DFT results

When a 2D sheet of MoSeTe (No. 12) (number of layers: 2) is calculated with HSE06@PBE, the theoretical smallest direct gap is 1.494 eV. When a V_As^× center (site 2 of 2) in TiP-type ZrAs (No. 194) (32-atom supercell) is calculated with DFT (PBEsol), the density of states within about 0.4 eV of the Fermi level is 0.402 states/eV per atom.